Calculated properties

- a shorted capacitor of wurtzite Al0.67Sc0.33N (0001) between Ti-ended TiN(111) electrodes, 8 cation planes thick, ordered alloy with zigzag chains of the rarer cation, rock-salt TiN strained to fit the film, abrupt single-domain model, polarized from bottom to top, with one N vacancy in the layer of cation plane 6 from the bottom, one per 55 Å², neutral cell: PBEsol with a finer k-mesh on r2SCAN+rVV10 geometries (remark: not checked against measurements; the electrode is strained by up to 5.6%) uncorrected energy cost of creating a vacancy, taking N<sub>2</sub> at 0 K as the reference state 4.15 eV
- a shorted capacitor of polar (Pca21) HfO2 (111) between Ru(0001) electrodes, 6 cation planes thick, hcp Ru strained to fit the film, abrupt single-domain model, polarization counted from cubic fluorite, polarized from bottom to top, with one O vacancy just under cation plane 6 from the bottom (by its place in the cubic fluorite), on a site that is threefold in the bulk, one per 45 Å², neutral cell: r2SCAN+rVV10 (remark: not checked against measurements) uncorrected energy cost of creating a vacancy, taking O<sub>2</sub> at 0 K as the reference state 5.35 eV, defect-to-bottom-electrode electron transfer (Bader, electrode atoms only) 0.08, number of electrons donated by the defect to the top electrode's own atoms (Bader analysis) 0.54